AlCuGaV (Pmmm, #47) by r2SCAN → bulk modulus 149 GPa
AsSr2 (Fm-3m, #225) by r²SCAN+rVV10 → electrons per atom (filled shells, As 4s) 1.8, band centre from the Fermi level (filled shells, As 4s) -10.91 eV, electrons per atom (filled shells, As 4p) 4.9, band centre from the Fermi level (filled shells, As 4p) -2.90 eV
BaNpO4(OH)·H2O (P-1, #2) by r2SCAN → mean Bader basin volume (Ba) 24.3 Å³, mean Bader basin volume (Np) 13.8 Å³, mean Bader basin volume (O) 16.4 Å³, mean Bader basin volume (H) 2.1 Å³
Al2Pt5Y (I4/mmm, #139) by r2SCAN → interband ε2 (0.5 eV) 25, interband ε2 (0.75 eV) 25, interband ε2 (1 eV) 22, interband ε2 (1.25 eV) 28, interband ε2 (1.5 eV) 25, interband ε2 (2 eV) 20
Cl6H5O2Sb (C2/c, #15) by r²SCAN+rVV10 → volume 17.1 Å³ per atom
Li6O7Pt2 (P-1, #2) by r2SCAN → energy above hull 52 meV/atom, cohesive energy 4.26 eV/atom, density 6.23 g/cm³, formation energy with spin-orbit coupling -1.557 eV/atom
BaLaPd2Sb2 (P-3m1, #164) by r²SCAN+rVV10 → wavelength (dip in reflectance) 480 nm, reflectance (dip in reflectance) 29 %
Ba5FGe3 (I4/mcm, #140) by r2SCAN → absorption of a small sphere in water (400 to 700 nm) 19 μm²/μm³, absorption of a small sphere in water (700 to 1350 nm) 2.9 μm²/μm³
CdNp2F11 (Ibam) by r²SCAN+U → site moments (Np) 2.19 μB
AlCa2MnO6 (P2_1/c, #14) by r²SCAN+U → states at the Fermi level 0.30 per eV per atom
CrCu3F12Tl2 (C2/m, #12) by HSE06 → calculated band gap 0.00 eV
AgAl2Te4 (P-42m, #111) by r²SCAN+rVV10 → shear modulus 12.1 GPa, Young's modulus 32.4 GPa, Poisson ratio 0.35, density 5.12 g/cm³, hydrostatic bulk modulus 34.6 GPa, universal anisotropy index 0.69
Cl4F2Rb2Tc (C2/m, #12) by r²SCAN+rVV10 → net magnetic moment 0.00 μB per atom
AgRuZr2 (P4/mmm, #123) by r2SCAN → interband ε2 (3 eV) 13, interband ε2 (5 eV) 8.9
C7H5LaO7S (P-1, #2) by r²SCAN+rVV10 → field gradient Vzz (La) -7.43 ×10²¹ V/m², field gradient's asymmetry (La) 0.62, quadrupole coupling size (La) 37.0 MHz, highest NQR line (La) 7.61 MHz, field gradient Vzz (S) -3.87 ×10²¹ V/m², field gradient's asymmetry (S) 0.39
Ir3RhSi4Zr2 (P-4m2, #115) by r2SCAN → mean Bader basin volume (Zr) 14.2 Å³, mean Bader basin volume (Rh) 18.0 Å³, mean Bader basin volume (Ir) 24.4 Å³, mean Bader basin volume (Si) 9.3 Å³
AuGeTe (P1, #1) by r²SCAN+rVV10 → volume 26.7 Å³ per atom
Ti2I3Cl (Pmn21) by r²SCAN+U+rVV10 → mean Bader basin volume (Ti) 13.4 Å³, mean Bader basin volume (I) 44.6 Å³, mean Bader basin volume (Cl) 32.5 Å³
Fe3Ni4V (I4/mmm, #139) by r2SCAN → permittivity at 633 nm (ε1) -7.6, permittivity at 633 nm (ε2) 45
O6Pb2TiZr (P4mm, #99) by r2SCAN → mean Bader charge (Pb) 1.41 e, mean Bader charge (Zr) 2.64 e, mean Bader charge (Ti) 2.30 e, mean Bader charge (O) -1.29 e
AgPt2Zn3 (P4/mmm, #123) by r2SCAN → states at Fermi level with spin-orbit coupling 0.23 per eV per atom
Ra2MnPaO6 (I4/mmm) by HSE06 → sizes of the largest moments within atomic spheres (Mn) 3.37 μB
MgSr2Zn2 (P4/mbm, #127) by r2SCAN → interband ε2 (3 eV) 5.9, interband ε2 (5 eV) 1.9
Sr2MgPd4As3 (P-4m2) by r2SCAN → width of hyperbolic range 0.00 eV, mean interband ε2 from 800 to 2500 nm 26
S8Sn2Zr3 (C2/m, #12) by r²SCAN+rVV10 → electron mass (at 9° from a) 0.34 m_e, electron mass (along b) 0.42 m_e, electron mass (at 9° from the normal to the ab plane) 3.3 m_e
BaMg2PtZn (I4mm, #107) by r2SCAN (remark: metallic, and in good metals electrons carry most of the heat) → bulk over shear modulus 2.43, longitudinal sound speed 3.41 km/s, transverse sound speed 1.76 km/s, mean sound speed 1.97 km/s, Debye temperature 203 K, minimum lattice thermal conductivity 0.46 W/(m K)
Mg3PtRh2 (Cmmm, #65) by r2SCAN → calculated band gap with spin-orbit coupling 0.00 eV
AmI2S2 (P-1, #2) by r²SCAN+rVV10 → nearest neighbours (S–S) 2.01 Å, nearest neighbours (Am–S) 2.82 Å, nearest neighbours (Am–I) 3.11 Å
As2Bi2MnNi7 (I4/mmm, #139) by r2SCAN → electrons per atom (filled shells, Bi 6p) 3.2, band centre from the Fermi level (filled shells, Bi 6p) -3.51 eV, electrons per atom (filled shells, As 4s) 1.7, band centre from the Fermi level (filled shells, As 4s) -11.50 eV, electrons per atom (filled shells, As 4p) 3.7, band centre from the Fermi level (filled shells, As 4p) -3.86 eV
Ag7Mg2Zn2 (Imm2, #44) by r2SCAN → volume 17.3 Å³ per atom
Ca12MgPd5 (Immm, #71) by r2SCAN → states at the Fermi level 0.66 per eV per atom
La2Pd2AsPO2 (P4mm) by r2SCAN → nearest neighbours (Pd–P) 2.38 Å, nearest neighbours (La–O) 2.40 Å, nearest neighbours (Pd–As) 2.50 Å